protolytic elimination of HCl from MoCl<sub>4</sub> + HBr to form MoBrCl<sub>3</sub> in the gas phase; transition-state theory with Eckart tunneling on CCSD(T)//ωB97X-D3(BJ) (remark: the same calculation in ωB97M-V missed its lab check on rates; its basis overbinds saddles with such heavy atoms, so the barrier is probably too low); log10 of the high-pressure-limit rate constant (cm³ molecule⁻¹ s⁻¹) at 100 °C -19.8; log10 of the high-pressure-limit rate constant (cm³ molecule⁻¹ s⁻¹) at 200 °C -18.3; log10 of the high-pressure-limit rate constant (cm³ molecule⁻¹ s⁻¹) at 300 °C -17.2; log10 of the high-pressure-limit rate constant (cm³ molecule⁻¹ s⁻¹) at 400 °C -16.4
gas-phase ligand exchange TaH3Cp2 + Zn(C2H5)2 → TaH2(C2H5)Cp2 + ZnH(C2H5); transition-state theory with Eckart tunneling on PW6B95-D3(BJ)//ωB97X-D3(BJ) (remark: not checked against measurements; part of the path wasn't followed, so the barrier may be higher); log10 of the high-pressure-limit rate constant (cm³ molecule⁻¹ s⁻¹) at 100 °C -26.6; log10 of the high-pressure-limit rate constant (cm³ molecule⁻¹ s⁻¹) at 200 °C -24.4; log10 of the high-pressure-limit rate constant (cm³ molecule⁻¹ s⁻¹) at 300 °C -23.0; log10 of the high-pressure-limit rate constant (cm³ molecule⁻¹ s⁻¹) at 400 °C -21.9